compound	system	theory	remark	E_seg vs. substitutional solute in bulk Cu (E_seg < 0: segregation favored) [eV]
Zn at the Σ9 (114)[1-10] symmetric tilt grain boundary in fcc Cu	substituting on the most compressed Cu site, one solute atom per 1.08 nm²	r2SCAN meta-GGA	this method missed its lab check	0.01